First-principles data

Task: estimate the DFT (PBEsol) result for GeSn₂N₄ (P2₁/m) (+2% strain along the [001] axis, no transverse cell relaxation).
Answer: avg. NN distance rNN 1.932 Å, shortest N nearest-neighbour distance 1.841 Å and largest N–ligand distance in the first coordination shell 2.075 Å

Task: estimate the DFT-LDA result for MgHgSeTe (Pmm2).
Answer: E_form -0.55 eV/atom

Task: estimate the DFT (PBE) result for Al3NPAs (P3m1) (-0.8% biaxial strain in the (0001) plane).
Answer: volume 17.8 A^3/atom

Q: What does r²SCAN+D3(BJ) give for In₄Ga₂PAs₅ (C2)?
A: The calculated band gap Eg is 0.38 eV.